DFT results

At the r²SCAN+U level, TlMnF$_4$ (No. 15) (remark: the magnetic order is undecided) shows a net magnetic moment μ of 0.67 μB/atom.
According to derived from AMSET without the carriers' screening of phonons (r²SCAN's bands fitted to HSE06's, with spin-orbit coupling), and from the phonons' Boltzmann equation (r²SCAN), Sc$_2$Se$_2$S (No. 12) has an n-type zT_max at 600 K with κ$_{lat}$ extrapolated from 300 K of 0.271.